Calculated properties

Crystal & Case & Method & Remark & Result \\
\hline
slab of Ge(111) whose top-layer atoms are each capped with one H & etch step (*Ge)GeH2(OH) → *GeH + GeH(OH)(g) (GeH(OH) leaving), cell area 1.25 nm² & r2SCAN+rVV10 & - & ΔZPE‡ -0.08 eV; ΔE$_{ZPE}$ to the separated products -0.07 eV \\
a-SiO$_{2}$ surface with an areal OH density of 4.1 × 10¹⁴ cm⁻² & reaction O-H* + Ta(NMe2)5 → O-Ta(NMe2)4* + HNMe2 (first ligand exchange), cell area 1.45 nm² & r2SCAN+rVV10 & one patch of a glass that a learned potential made & zero-point correction to the barrier height measured from the adsorbed reactants -0.07 eV; vibrational zero-point contribution to the saddle-point energy relative to the reactants at infinite separation -0.09 eV; ZPE correction to the pre-reaction adsorption energy -0.02 eV; change in zero-point energy from isolated reactants to isolated products 0.00 eV \\
pristine (0001) facet of β-phase Si$_{3}$N$_{4}$ & etch step *Si + *NH2 + HBr(g) → *Si-Br + NH3(g) (HBr turning NH2 into NH3; once the site has reacted with 2 HBr), cell area 1.50 nm² & r2SCAN+rVV10 & the surface is metastable, as it has a lower form & ΔZPE‡ (relative to the adsorbed state) -0.04 eV; transition-state ZPVE relative to that of the separated reactants 0.03 eV; zero-point energy correction to the adsorption energy prior to reaction 0.07 eV \\